When Zn replacing Si in 4H-carborundum (4H polytype, charge -1, spin 1/2, on the hexagonal site of Si, about Cs symmetry, nucleus: C with 4 Si at 1.89 to 1.90 Å, 2.93 Å from the atom with the most spin, mean of 2 alike) is calculated with DD-PBE0 on HSE06 geometries, the carbon-13 contact hyperfine coupling is 9.80 MHz, the dipolar part of the ¹³C hyperfine interaction, (A∥ − A<sub>iso</sub>)/2 is 6.09 MHz and the site spin magnetisation (Voronoi-cell integration) is 0.054 electrons.
We ran DD-PBE0 on HSE06 geometries on a vacancy of C in C (Fd-3m) (charge +1, spin 1/2, about C2v symmetry, nucleus: C with 4 C at 1.54 to 1.56 Å, 2.42 Å from the atom with the most spin, mean of 4 alike) and found that its carbon-13 contact hyperfine coupling is 23.5 MHz, its dipolar part of the ¹³C hyperfine interaction, (A∥ − A<sub>iso</sub>)/2 is 3.67 MHz and its site spin magnetisation (Voronoi-cell integration) is 0.028 electrons.